First-principles data

Formula  System  Functional  Remark  Result
β-Si3N4(0001) surface with 6.0 NH2/nm² and 6.0 NH/nm²  reaction Hf-N-H* + BCl3 → Hf-N-BCl2* + HCl (next cycle's ligand exchange; following N-H* + HfCl4 → N-HfCl3* + HCl and then N-HfCl3* + NH3 → N-HfCl2(NH2)* + HCl and then N-HfCl2(NH2)* + NH3 → N-HfCl(NH2)2* + HCl and then N-HfCl(NH2)2* + NH3 → N-Hf(NH2)3* + HCl; the grafted Hf is bonded to one N and two NH2 of the surface), 1.50 nm² simulation cell  r2SCAN+rVV10  -  zero-point correction to the activation barrier (from an intermediate) -0.16 eV; ZPE correction to the apparent activation barrier, measured from the separated reactants 0.09 eV; zero-point vibrational contribution to ΔE_ads in the pre-reaction state 0.11 eV; ZPE correction to the reaction energy, separated reactants → separated products -0.09 eV
non-crystalline SiO2 with 4.1 surface OH per nm²  reaction O-H* + O-Hf(OMe)3* → (O)2Hf(OMe)2* + MeOH (later ligand exchange; following O-H* + Hf(OMe)4 → O-Hf(OMe)3* + MeOH; the grafted Hf is bonded to one O and two OH of the surface), 1.45 nm² simulation cell  r2SCAN+rVV10  one patch of a glass that a learned potential made  ΔZPE‡ -0.10 eV; zero-point vibrational energy (ZPVE) correction to the reaction energy for forming the separated products -0.02 eV
Re(0001) with its terrace covered by 1.0 Br per nm²  etch step *Re + *Br → ReBr(g) (the Re is an adatom, and takes Br from the terrace), in-plane supercell area: 1.05 nm2  r2SCAN+rVV10  -  zero-point energy correction to the barrier height -0.01 eV
otherwise chlorine-covered, 2×1-reconstructed (001) surface of silicon  reaction SiH3CH3(g) → SiH3* + CH3* (dissociative adsorption) at the two atoms of one dimer (bare Si and bare Si), computational cell spanning 2.36 nm^2  r2SCAN+rVV10  -  ZPE correction to the activation energy relative to the adsorbed state -0.02 eV; ZPE(TS) − ZPE(separated reactants) 0.00 eV; ΔZPE_ads (pre-reaction state) 0.02 eV; zero-point correction to the reaction energy (from the separated reactants to the product) 0.04 eV
H-passivated AlN(0001) (2×2) surface with N adatoms  reaction Mg(C5H5)2(g) + H* → MgC5H5* + C5H6(g) (exchange with a surface group; the molecule's C atom bonds to the surface group's H atom, and the rest of the molecule stays on the surface) at a surface N adatom, 1.00 nm² simulation cell  r2SCAN+rVV10  the saddle covers only a later part of the step  ΔZPE of the activation barrier, relative to the path's initial state -0.10 eV; ZPE correction to the apparent activation barrier, measured from the separated reactants -0.14 eV
GaAs(110), with one OH on each top Ga and one H on each top As  etch step *Ga + *AsH2 + HF(g) → *Ga-F + AsH3(g) (HF turning AsH2 into AsH3; once the site has reacted with 1 HF), in-plane supercell area: 1.35 nm2  r2SCAN+rVV10  the saddle covers only a later part of the step; the surface is metastable, as it has a lower form  ZPE correction to the activation energy from the adsorbed state -0.09 eV; zero-point vibrational energy correction to the TS energy, with separated reactants as the zero of energy -0.02 eV
2×1-reconstructed clean Ge(001)  reaction SiH3CH3(g) → SiH2CH3* + H* (dissociative adsorption) at the two atoms of one dimer (bare Ge and bare Ge), 2.56 nm² simulation cell  r2SCAN+rVV10  -  ZPE correction to the activation barrier, relative to the adsorbed state -0.05 eV; ZPE correction to the apparent activation barrier, measured from the separated reactants -0.03 eV; zero-point vibrational contribution to ΔE_ads in the pre-reaction state 0.02 eV; ZPE contribution to the overall reaction energy, from the separated reactants to the product 0.02 eV
otherwise hydrogen-terminated Ge(001) 2x1 surface  reaction Si2H6(g) → SiH3* + SiH3* (dissociative adsorption; SiH3 goes to the Ge atom and SiH3 to the Si atom) at the two atoms of one dimer (bare Ge and bare Si), 2.56 nm² simulation cell  r2SCAN+rVV10  -  ZPE correction to the activation barrier, relative to the adsorbed state -0.06 eV; ZPE correction to the apparent activation barrier, measured from the separated reactants -0.04 eV; zero-point vibrational contribution to ΔE_ads in the pre-reaction state 0.02 eV; ZPE contribution to the overall reaction energy, from the separated reactants to the product 0.04 eV
clean Si(001)-(2×1) surface, εxx = εyy = +1.5%  reaction Te (adatom) + Si (top layer) → Te (top layer) + Si (adatom) (an adatom's exchange into the top layer), 2.44 nm² simulation cell  r2SCAN+rVV10  a bare dimer is flat rather than buckled in some state; a structure isn't fully relaxed; on this stretched face a flat dimer may be lower  ΔZPE‡ -0.05 eV
bare monoclinic ZrO2(-111)  reaction HfCl4 → HfCl3* + Cl* (dissociative adsorption), 1.33 nm² cell  r2SCAN+rVV10  -  ZPE correction to the activation barrier, relative to the adsorbed state 0.00 eV; ZPE correction to the apparent activation barrier, measured from the separated reactants 0.03 eV; zero-point vibrational contribution to ΔE_ads in the pre-reaction state 0.03 eV; ZPE contribution to the overall reaction energy, from the separated reactants to the product 0.04 eV
otherwise uncovered (10-10) surface of GaN  reaction NH3(g) + CH3* → NH2* + CH4(g) (exchange with a surface group; the molecule's H atom bonds to the surface group's C atom, and the rest of the molecule stays on the surface) at a surface Al atom next to N, with an H-terminated N neighbour, 1.32 nm² supercell  r2SCAN+rVV10  -  ZPE correction to the activation barrier, relative to the adsorbed state -0.14 eV; ZPE correction to the apparent activation barrier, measured from the separated reactants 0.00 eV; zero-point vibrational contribution to ΔE_ads in the pre-reaction state 0.14 eV; ZPE correction to the reaction energy, separated reactants → separated products 0.05 eV
amorphous HfF4  ligand transfer F* + Hacac → acac* + HF, which hands acac to a top Hf atom (originally bonded to 6 F), 1.39 nm² cell  r2SCAN+rVV10  one site of one small amorphous model  ZPE correction to the activation energy from the adsorbed state -0.12 eV; zero-point vibrational energy correction to the TS energy, with separated reactants as the zero of energy -0.08 eV; change in zero-point energy on adsorption, before reaction 0.03 eV; ZPE correction to the reaction energy (separated reactants → separated products) -0.09 eV
AlF3/α-AlF3(01-12) with one AlF3 unit added  ligand transfer F* + SiCl(CH3)3 → Cl* + SiF(CH3)3, which hands Cl to the added Al atom (originally bonded to 5 F), in-plane supercell area: 1.92 nm2  r2SCAN+rVV10  -  ZPE correction to the activation energy from the adsorbed state -0.02 eV; zero-point vibrational energy correction to the TS energy, with separated reactants as the zero of energy 0.02 eV; change in zero-point energy on adsorption, before reaction 0.05 eV; ZPE correction to the reaction energy (separated reactants → separated products) -0.01 eV
Nb(110) with its terrace covered by 4.9 Cl per nm²  etch step *NbO + *Cl → NbOCl(g) (the Nb is an adatom, and takes Cl from the terrace), in-plane supercell area: 1.23 nm2  r2SCAN+rVV10  the saddle may be that of another motion  zero-point energy correction to the barrier height -0.01 eV
fluorinated m-HfO2(-111) with 18.3 F/nm²  ligand transfer F* + Ga(NMe2)3 → NMe2* + GaF(NMe2)2, which hands NMe2 to a top Hf atom (originally bonded to 5 F and 3 O), in-plane supercell area: 1.31 nm2  r2SCAN+rVV10  the starting site has a lower form; the surface is metastable, as it has a lower form  ZPE correction to the activation energy from the adsorbed state -0.04 eV; zero-point vibrational energy correction to the TS energy, with separated reactants as the zero of energy 0.04 eV; change in zero-point energy on adsorption, before reaction 0.08 eV; ZPE correction to the reaction energy (separated reactants → separated products) 0.01 eV
pristine MgO(100)  etch step CH3F(g) → CH3 (on 1 O) + F (on 1 Mg) (CH3F breaking its C-F bond), lateral cell size: 1.41 nm²  r2SCAN+rVV10  -  zero-point energy correction to the barrier relative to the adsorbed reactant -0.06 eV; change in zero-point energy from the separated reactants to the transition state -0.03 eV; vibrational zero-point correction to ΔE_ads of the unreacted molecule 0.03 eV; ZPE(product) − ZPE(separated reactants) 0.03 eV
bare Mo(110)  reaction GaMe3 → GaMe2* + Me* (dissociative adsorption), 1.12 nm² cell  r2SCAN+rVV10  -  ZPE correction to the activation barrier, relative to the adsorbed state -0.01 eV; ZPE correction to the apparent activation barrier, measured from the separated reactants -0.03 eV; zero-point vibrational contribution to ΔE_ads in the pre-reaction state -0.02 eV; ZPE contribution to the overall reaction energy, from the separated reactants to the product -0.04 eV
clean Ge(001)-2×1  reaction Ga (second layer) + Ge (top layer) → Ga (top layer) + Ge (second layer) (direct exchange between the top two layers; the two bonded atoms swap places directly, with no adatom or vacancy to help), 2.56 nm² cell  r2SCAN+rVV10  -  ΔZPE‡ -0.03 eV; zero-point energy correction to the reaction energy 0.00 eV
clean InP(001)-2×4 with mixed dimers  reaction In(CH3)3(g) → In(CH3)2* + CH3* (dissociative adsorption; In(CH3)2 goes to the P atom and CH3 to the In atom) at the two atoms of one dimer (bare In and bare P), 2.77 nm² cell  r2SCAN+rVV10  -  ZPE correction to the activation barrier, relative to the adsorbed state 0.00 eV; ZPE correction to the apparent activation barrier, measured from the separated reactants 0.03 eV; zero-point vibrational contribution to ΔE_ads in the pre-reaction state 0.02 eV; ZPE contribution to the overall reaction energy, from the separated reactants to the product 0.04 eV
4H-SiC (0001) surface with all dangling bonds capped by H  reaction CH4(g) + H* → CH3* + H2(g) (exchange with a surface group; the two bonds swap partners) at a surface Si atom, 0.98 nm² simulation cell  r2SCAN+rVV10  -  ZPE correction to the activation barrier, relative to the adsorbed state -0.08 eV; ZPE correction to the apparent activation barrier, measured from the separated reactants -0.06 eV; zero-point vibrational contribution to ΔE_ads in the pre-reaction state 0.02 eV; ZPE correction to the reaction energy, separated reactants → separated products -0.17 eV
Ru(0001) with its terrace covered by 1.0 O per nm²  etch step *Ru + *O → RuO(g) (the Ru is an adatom, and takes O from the terrace), in-plane supercell area: 1.01 nm2  r2SCAN+rVV10  -  zero-point energy correction to the barrier height -0.03 eV
bare tetragonal SrTiO3(001), SrO-ended  etch step *Sr + *OH + HCl(g) → *Sr-Cl + H2O(g) (HCl turning OH into H2O, with its Cl going to Sr; once the site has reacted with 1 HCl), 1.21 nm² cell  r2SCAN+rVV10  the saddle covers only a later part of the step  ZPE correction to the activation energy from the adsorbed state 0.02 eV; zero-point vibrational energy correction to the TS energy, with separated reactants as the zero of energy 0.03 eV
W(110) with its terrace covered by 0.9 Cl per nm²  etch step *WCl + *Cl → WCl2(g) (the W is an adatom, and takes Cl from the terrace), in-plane supercell area: 1.13 nm2  r2SCAN+rVV10  -  zero-point energy correction to the barrier height -0.01 eV
H-terminated Si(001)-(2×1) with one subsurface P atom directly below the reaction site  reaction Ge2H6(g) + H* → GeH3* + GeH4(g) (exchange with a surface group; the two bonds swap partners) at a surface Si atom, 2.36 nm² simulation cell  r2SCAN+rVV10  its electronic state is in doubt  ZPE correction to the activation barrier, relative to the adsorbed state -0.17 eV; ZPE correction to the apparent activation barrier, measured from the separated reactants -0.14 eV
2×1-reconstructed clean Si(001)  reaction SiH2Cl2(g) → SiHCl2* + H* (dissociative adsorption; SiHCl2 goes to the Sn atom and H to the Si atom) at the two atoms of one dimer (bare Si and bare Sn), 2.36 nm² simulation cell  r2SCAN+rVV10  the saddle covers only part of the step  ZPE correction to the activation barrier, relative to the adsorbed state -0.05 eV; ZPE correction to the apparent activation barrier, measured from the separated reactants -0.03 eV
clean Cu(111)  reaction F* + H* → HF (ligand's removal by adsorbed hydrogen; following HF → F* + H*), 0.88 nm² simulation cell  r2SCAN+rVV10  -  ΔZPE‡ -0.09 eV; zero-point vibrational energy (ZPVE) correction to the reaction energy for forming the separated products 0.04 eV
bare wurtzite ZnO(10-10)  ligand transfer O* + Htfac → O-H* + tfac* (tfac = trifluoroacetylacetonate), which hands tfac to a top Zn atom (originally bonded to 3 O), 1.34 nm² cell  r2SCAN+rVV10  the saddle covers only a later part of the step; the saddle may be that of another motion  ΔZPE from the path's initial state to the transition state -0.01 eV; zero-point vibrational energy correction to the TS energy, with separated reactants as the zero of energy -0.02 eV
(10-14) surface of NiCl2  ligand transfer Cl* + CF3COOH → CF3COO* + HCl, which hands CF3COO to a top Ni atom (originally bonded to 5 Cl), in-plane supercell area: 1.44 nm2  r2SCAN+rVV10  -  ZPE correction to the activation energy from the adsorbed state -0.12 eV; zero-point vibrational energy correction to the TS energy, with separated reactants as the zero of energy -0.09 eV; change in zero-point energy on adsorption, before reaction 0.03 eV; ZPE correction to the reaction energy (separated reactants → separated products) -0.14 eV